[ωB97M-V/SMD//B3LYP-D4] first transition state in the aqueous cleavage of the Si-N bond of SiCl(OH)2-NHSiH3 (a cluster model of nitride with leftover Cl) by two HF, 3 further explicit waters, etchant at 1 mol/L, its parts already together, associative path; at this point: Si-F forms and 2 H transfers: Wiberg index of the scissile Si–N bond to the leaving group = 0.81, IAO-derived charge of the silicon center = 1.73 e, IAO atomic charge on the departing N atom = -1.19 e, Si-F Wiberg bond order (forming bond) = 0.18
[ωB97M-V/SMD//B3LYP-D4] second transition structure in the reaction where the HF2⁻ anion cleaves the Si–N bond of SiF3–NHSiH3 (a molecular model of silicon nitride) in water, 1 further explicit water, etchant at 1 mol/L, associative path; at this point: Si-O forms and 2 H transfers: Wiberg index of the scissile Si–N bond to the leaving group = 0.55, IAO-derived charge of the silicon center = 2.04 e, IAO atomic charge on the departing N atom = -1.01 e
[ωB97M-V/SMD//B3LYP-D4] second transition state in the aqueous cleavage of the Si-N bond of Si(OSiH3)2(NH2)-NHSiH3 (a cluster model of silicon oxynitride) by two HF, 3 further explicit waters, etchant at 1 mol/L, its parts already together, associative path; at this point: 2 H transfers: Wiberg index of the scissile Si–N bond to the leaving group = 0.64, IAO-derived charge of the silicon center = 1.86 e, IAO atomic charge on the departing N atom = -1.09 e
[ωB97M-V/SMD//B3LYP-D4] first intermediate in the aqueous cleavage of the Si-N bond of Si(NHSiH3)2(NH2)-NHSiH3 (a cluster model of silicon nitride) by HO2⁻ (keeping its O-O bond), 3 further explicit waters, etchant at 1 mol/L, associative path; at this point: adduct: Wiberg index of the scissile Si–N bond to the leaving group = 0.74, IAO-derived charge of the silicon center = 1.68 e, IAO atomic charge on the departing N atom = -1.17 e, Wiberg bond order (WBO) of the new silicon–oxygen bond = 0.38